Simulation summary

Formula & System & Functional & Remark & Surface stress along the cell's 4.97 Å edge (positive if tensile) [N/m] & Surface stress perpendicular to the cell's 4.97 Å edge (positive if tensile) [N/m] & Magnitude of the shear surface stress along the cell's 4.97 Å edge [N/m] \\
\hline
a free-standing (11-20) film of 10 cation layers cut from wurtzite (P63mc) AlN & with 1 HCl taken up on each face per 27 Å² cell & r2SCAN+rVV10 & not checked against measurements & -1.39 & -1.86 & 0.00 \\